Simulation summary

TiIr2Cu (P4/mmm) | TM | N(E) within ~0.4 eV of EF: 0.733 states/eV per atom
tetragonal ScNbPd6 (P4/mmm, no. 123), neutral antisite Nb on the Sc sublattice (Nb_Sc), calculated in a cell of 32 atoms | HSE06 | N(E) within ~0.4 eV of EF: 0.525 states/eV per atom